Simulation summary

ScY2AlN4 in Cmmm by PBEsol → electron band mass 0.18 m_0
C2SiZr in No. 160, +0.75% uniaxial strain parallel to [0001] by PBE → electron band mass 0.49 m_0
rocksalt barium telluride by WC → electron band mass 0.33 m_0
AlH3 in R-3c, at 15 GPa by PBEsol → electron band mass 0.33 m_0
matlockite-type CaClF by PBEsol → electron band mass 0.63 m_0
rocksalt calcium selenide, +1.5% uniaxial strain parallel to [001] by optB88-vdW (remark: doubtful) → electron band mass 0.40 m_0
InGaAlN3 in P3m1 by RPBE → electron band mass 0.15 m_0
Ba2ZnN2 in I4/mmm by PBEsol (remark: doubtful) → electron band mass 0.87 m_0
PbSe4Sr3 in No. 221 by PBEsol → electron band mass 0.16 m_0
calcium carbide in No. 139, at 5 GPa by PBEsol → electron band mass 0.40 m_0
rocksalt barium selenide, at 3 GPa by PBEsol → electron band mass 0.37 m_0
3C-silicon carbide in No. 216 by GFN1-xTB (tight binding) → electron band mass 0.43 m_0 [observed: electron mass = 0.31 m_e (zincblende)]
AlBPSb in No. 156, at 9 GPa by PBEsol → electron band mass 0.35 m_0
cubic perovskite CsCdF3 in Pm-3m, +1% biaxial strain in the (001) plane by rSCAN → electron band mass 0.42 m_0
Al2BeC2 in No. 164 by LDA → electron band mass 0.38 m_0
argutite (germanium dioxide), at 3 GPa by r2SCAN+D3(BJ) → electron band mass 0.26 m_0